First-principles data

1. free pair of neutral zinc and molybdenum atoms, zero of energy at infinitely separated atoms, lowest electronic state obtained: scalar-relativistic Hartree-Fock (remark: not checked against measurements) V(r = 1.3 Å) 41.56 eV, V(r = 1.4 Å) 29.13 eV, V(r = 1.5 Å) 20.19 eV, V(r = 1.6 Å) 14.16 eV, V(r = 1.8 Å) 7.108 eV, V(r = 2 Å) 3.580 eV
2. an isolated pair of neutral Si and Cr atoms, lowest electronic state found, relative to the separate atoms: scalar-relativistic CCSD(T) (remark: not checked against measurements) V(r = 1.8 Å) 0.416 eV, V(r = 2 Å) -0.752 eV
3. an isolated pair of neutral Y and Xe atoms, lowest electronic state found, relative to the separate atoms: scalar-relativistic CCSD(T) (remark: not checked against measurements; less sure, as one determinant describes the pair poorly) V(r = 2 Å) 9.708 eV
4. free pair of neutral rhodium and bismuth atoms, zero of energy at infinitely separated atoms, lowest electronic state obtained: scalar-relativistic LDA (remark: not checked against measurements; lacks spin-orbit coupling, which matters here) V(r = 1.2 Å) 130.5 eV, V(r = 1.3 Å) 83.77 eV, V(r = 1.4 Å) 53.10 eV, V(r = 1.5 Å) 32.55 eV, V(r = 1.6 Å) 18.79 eV, V(r = 1.8 Å) 4.106 eV
5. free pair of neutral copper and selenium atoms, zero of energy at infinitely separated atoms, lowest electronic state obtained: scalar-relativistic Hartree-Fock (remark: not checked against measurements) V(r = 0.6 Å) 866.2 eV, V(r = 0.7 Å) 504.1 eV, V(r = 0.8 Å) 293.0 eV, V(r = 0.9 Å) 168.1 eV, V(r = 1 Å) 99.60 eV, V(r = 1.1 Å) 61.09 eV
6. free pair of neutral lithium and platinum atoms, zero of energy at infinitely separated atoms, lowest electronic state obtained: scalar-relativistic PBE0 (remark: not checked against measurements; lacks spin-orbit coupling, which matters here) V(r = 0.7 Å) 123.9 eV, V(r = 0.8 Å) 74.10 eV, V(r = 0.9 Å) 44.65 eV, V(r = 1 Å) 26.95 eV, V(r = 1.1 Å) 16.22 eV, V(r = 1.2 Å) 9.663 eV
7. an isolated pair of neutral Br and La atoms, lowest electronic state found, relative to the separate atoms: scalar-relativistic LDA (remark: not checked against measurements) V(r = 2.2 Å) -3.872 eV, V(r = 2.4 Å) -5.105 eV
8. free pair of neutral rhodium and osmium atoms, zero of energy at infinitely separated atoms, lowest electronic state obtained: scalar-relativistic CCSD(T) (remark: not checked against measurements; lacks spin-orbit coupling, which matters here; less sure, as one determinant describes the pair poorly) V(r = 2 Å) -2.040 eV, V(r = 2.2 Å) -2.837 eV
9. free pair of neutral lithium and carbon atoms, zero of energy at infinitely separated atoms, lowest electronic state obtained: scalar-relativistic r2SCAN (remark: not checked against measurements) V(r = 0.6 Å) 36.05 eV, V(r = 0.7 Å) 23.15 eV, V(r = 0.8 Å) 15.69 eV, V(r = 0.9 Å) 10.79 eV, V(r = 1 Å) 7.270 eV, V(r = 1.1 Å) 4.694 eV
10. free pair of neutral helium and barium atoms, zero of energy at infinitely separated atoms, lowest electronic state obtained: scalar-relativistic ωB97M-V (remark: not checked against measurements) V(r = 3.75 Å) 0.052 eV, V(r = 4 Å) 0.030 eV
11. free pair of neutral sodium and titanium atoms, zero of energy at infinitely separated atoms, lowest electronic state obtained: scalar-relativistic ωB97M-V (remark: not checked against measurements) V(r = 1.5 Å) 7.867 eV, V(r = 1.6 Å) 5.420 eV, V(r = 1.8 Å) 2.705 eV, V(r = 2 Å) 1.343 eV, V(r = 2.2 Å) 0.561 eV, V(r = 2.4 Å) 0.097 eV
12. an isolated pair of neutral Ga and Au atoms, lowest electronic state found, relative to the separate atoms: scalar-relativistic Hartree-Fock (remark: not checked against measurements) V(r = 0.8 Å) 507.1 eV, V(r = 0.9 Å) 313.3 eV, V(r = 1 Å) 198.6 eV, V(r = 1.1 Å) 127.2 eV, V(r = 1.2 Å) 80.54 eV, V(r = 1.3 Å) 50.96 eV
13. free pair of neutral phosphorus and rhenium atoms, zero of energy at infinitely separated atoms, lowest electronic state obtained: scalar-relativistic PBE0 (remark: not checked against measurements; lacks spin-orbit coupling, which matters here) V(r = 0.9 Å) 194.1 eV, V(r = 1 Å) 120.5 eV, V(r = 1.1 Å) 75.76 eV, V(r = 1.2 Å) 48.16 eV, V(r = 1.3 Å) 29.85 eV, V(r = 1.4 Å) 17.27 eV
14. free pair of neutral sodium and cadmium atoms, zero of energy at infinitely separated atoms, lowest electronic state obtained: scalar-relativistic LDA (remark: not checked against measurements) V(r = 1.8 Å) 4.008 eV, V(r = 2 Å) 1.960 eV, V(r = 2.2 Å) 0.867 eV, V(r = 2.4 Å) 0.274 eV, V(r = 2.6 Å) -0.038 eV, V(r = 2.8 Å) -0.190 eV
15. an isolated pair of neutral Li and Hf atoms, lowest electronic state found, relative to the separate atoms: scalar-relativistic PBE0 (remark: not checked against measurements; lacks spin-orbit coupling, which matters here) V(r = 1.3 Å) 9.009 eV, V(r = 1.4 Å) 6.175 eV, V(r = 1.5 Å) 4.345 eV, V(r = 1.6 Å) 3.125 eV, V(r = 1.8 Å) 1.664 eV, V(r = 2 Å) 0.591 eV
16. an isolated pair of neutral P and Co atoms, lowest electronic state found, relative to the separate atoms: scalar-relativistic MP2 (remark: not checked against measurements) V(r = 1.1 Å) 29.83 eV, V(r = 2 Å) -1.922 eV
17. free pair of neutral argon and lanthanum atoms, zero of energy at infinitely separated atoms, lowest electronic state obtained: scalar-relativistic Hartree-Fock (remark: not checked against measurements) V(r = 2 Å) 7.194 eV, V(r = 2.2 Å) 3.863 eV, V(r = 2.4 Å) 2.102 eV, V(r = 2.6 Å) 1.133 eV, V(r = 2.8 Å) 0.641 eV, V(r = 3 Å) 0.391 eV
18. free pair of neutral gallium and germanium atoms, zero of energy at infinitely separated atoms, lowest electronic state obtained: scalar-relativistic LDA (remark: not checked against measurements) V(r = 1.2 Å) 37.89 eV, V(r = 1.3 Å) 23.43 eV, V(r = 1.4 Å) 14.18 eV, V(r = 1.5 Å) 8.145 eV, V(r = 1.6 Å) 4.184 eV, V(r = 1.8 Å) -0.072 eV
19. free pair of neutral lithium and lutetium atoms, zero of energy at infinitely separated atoms, lowest electronic state obtained: scalar-relativistic PBE0 (remark: not checked against measurements) V(r = 0.125 Å) 9025.9 eV, V(r = 0.15 Å) 6461.3 eV, V(r = 0.2 Å) 3582.9 eV, V(r = 0.25 Å) 2162.4 eV, V(r = 0.3 Å) 1401.1 eV, V(r = 0.35 Å) 954.8 eV
20. free pair of neutral rubidium and cadmium atoms, zero of energy at infinitely separated atoms, lowest electronic state obtained: scalar-relativistic CCSD(T) (remark: not checked against measurements) V(r = 1.5 Å) 30.51 eV, V(r = 1.6 Å) 21.80 eV, V(r = 1.8 Å) 11.67 eV, V(r = 2 Å) 6.658 eV, V(r = 2.2 Å) 3.956 eV, V(r = 2.4 Å) 2.356 eV
21. an isolated pair of neutral Cr and Sb atoms, lowest electronic state found, relative to the separate atoms: scalar-relativistic PBE0 (remark: not checked against measurements) V(r = 0.3 Å) 7856.8 eV, V(r = 0.35 Å) 5299.7 eV, V(r = 0.4 Å) 3714.5 eV, V(r = 0.45 Å) 2692.2 eV, V(r = 0.5 Å) 1981.9 eV, V(r = 0.6 Å) 1072.9 eV
22. an isolated pair of neutral B and Mg atoms, lowest electronic state found, relative to the separate atoms: scalar-relativistic Hartree-Fock (remark: not checked against measurements) V(r = 1.3 Å) 9.120 eV, V(r = 1.4 Å) 6.364 eV, V(r = 1.5 Å) 4.288 eV, V(r = 1.6 Å) 2.785 eV, V(r = 1.8 Å) 1.050 eV, V(r = 2 Å) 0.038 eV
23. an isolated pair of neutral Y and Pd atoms, lowest electronic state found, relative to the separate atoms: scalar-relativistic PBE0 (remark: not checked against measurements) V(r = 1.3 Å) 43.85 eV, V(r = 1.4 Å) 26.31 eV, V(r = 1.5 Å) 15.11 eV, V(r = 1.6 Å) 8.009 eV, V(r = 1.8 Å) 0.760 eV, V(r = 2 Å) -1.956 eV
24. an isolated pair of neutral H and Na atoms, lowest electronic state found, relative to the separate atoms: scalar-relativistic r2SCAN (remark: not checked against measurements) V(r = 0.05 Å) 2338.2 eV, V(r = 0.07 Å) 1510.2 eV, V(r = 0.1 Å) 919.4 eV, V(r = 0.125 Å) 656.5 eV, V(r = 0.15 Å) 487.6 eV, V(r = 0.2 Å) 288.9 eV